{"compound": "SiH3(NMe2) adsorbed on bare tetragonal W2N(001), of the β-Mo2N type", "system": "molecular adsorption, coverage 0.68 nm⁻²", "method": "r2SCAN+rVV10", "remark": "this method missed its lab check; partly dissociated, with a bond stretched by over 18%; the surface is metastable, as it has a lower form; at best metastable, as a reacted form is lower in r2SCAN+rVV10", "binding energy to the surface (negative if bound) [eV]": -2.82}
{"compound": "NH2 adsorbed on α-cristobalite SiO2(101) with 4.9 OCH3 per nm²", "system": "molecular adsorption, coverage 0.61 nm⁻²", "method": "r2SCAN+rVV10", "remark": "not checked against measurements; at best metastable, as a reacted form is lower in r2SCAN+rVV10", "binding energy to the surface (negative if bound) [eV]": -0.33}
{"compound": "SiH(NMe2)3 adsorbed on bare GaAs(110)", "system": "molecular adsorption, coverage 0.74 nm⁻²", "method": "ωB97M-V//r2SCAN+rVV10", "remark": "the same calculation in r2SCAN+rVV10 missed its lab check", "binding energy to the surface (negative if bound) [eV]": -1.20}
{"compound": "NO/Ru(0001) (methylcyclopentadienyl precoverage 1.9 nm⁻²)", "system": "surface cell area 1.59 nm²", "method": "optB88-vdW//rev-vdW-DF2", "remark": "the same calculation in rev-vdW-DF2 missed its lab check on clean surfaces", "ΔE_ads (negative for stable adsorption) [eV]": -2.97}
{"compound": "HCl on δ-Ni2Si(100) in the b < a < c setting, Ni-terminated, precovered with SiCl (9.6 nm⁻²)", "system": "surface cell area 1.05 nm²", "method": "r2SCAN+rVV10//rev-vdW-DF2", "remark": "the same calculation in rev-vdW-DF2 missed its lab check on clean surfaces", "ΔE_ads (negative for stable adsorption) [eV]": -0.22}
{"compound": "N2H4 adsorbed on a (110) molybdenum surface already carrying 2.3 ethylcyclopentadienyl ligands per square nanometer", "system": "surface cell area 1.75 nm²", "method": "optB88-vdW//rev-vdW-DF2", "remark": "the same calculation in rev-vdW-DF2 missed its lab check on clean surfaces", "ΔE_ads (negative for stable adsorption) [eV]": -0.96}
{"compound": "Sc(N(CH3)2)3 adsorbed on Al/Sc-terminated Al3Sc(111) precovered with 3.4 N(CH3)2 per nm²", "system": "surface cell area 2.03 nm²", "method": "r2SCAN+rVV10//rev-vdW-DF2", "remark": "the same calculation in rev-vdW-DF2 missed its lab check on clean surfaces; the layer rearranges into a higher form than its reference, and a lower one may exist; an adsorbed state may be short-lived", "ΔE_ads (negative for stable adsorption) [eV]": -1.42, "change in E_ads with respect to the pristine surface (positive = less strongly bound) [eV]": 1.52}
{"compound": "Al(CH3)3(ads) on (Al,Rh)-terminated RhAl(110) (Rh precoverage = 15.8 atoms/nm²)", "system": "surface cell area 1.01 nm²", "method": "r2SCAN+rVV10//rev-vdW-DF2", "remark": "the same calculation in rev-vdW-DF2 missed its lab check on clean surfaces; a bond is so stretched that an adsorbate may be little more than its pieces; an adsorbed state may be short-lived; it may split as it lands", "ΔE_ads (negative for stable adsorption) [eV]": -2.83, "change in E_ads with respect to the pristine surface (positive = less strongly bound) [eV]": -1.16}
{"compound": "Ti(N(CH3)2)2Cl2 adsorbed on Al-terminated γ-TiAl(110) precovered with 3.7 N(CH3)2 per nm²", "system": "surface cell area 1.37 nm²", "method": "rev-vdW-DF2", "remark": "this method missed its lab check on clean surfaces", "ΔE_ads (negative for stable adsorption) [eV]": -0.59}
{"compound": "H2O adsorbed on the Al/Cu-terminated (101) surface of θ-CuAl2", "method": "RPBE//rev-vdW-DF2", "remark": "the same calculation in rev-vdW-DF2 missed its lab check", "ΔE_ads (negative for stable adsorption) [eV]": -0.23}
{"compound": "SiH2Cl2/α-Al2O3(0001), hydroxylated (terminal OH: 5.1 nm⁻², bridging OH: 5.1 nm⁻²)", "system": "molecular adsorption, coverage 0.73 nm⁻²", "method": "RPBE-D3//r2SCAN+rVV10", "remark": "not checked against measurements; at best metastable, as a reacted form is lower in r2SCAN+rVV10", "binding energy to the surface (negative if bound) [eV]": -0.36}
{"compound": "F2 on hydroxylated bixbyite In2O3(111) with 3.4 bridging OH per nm²", "system": "molecular adsorption, coverage 0.56 nm⁻²", "method": "RPBE-D3//r2SCAN+rVV10", "remark": "not checked against measurements; partly dissociated, with a bond stretched by over 18%; at best metastable, as a reacted form is lower in r2SCAN+rVV10", "binding energy to the surface (negative if bound) [eV]": -0.56}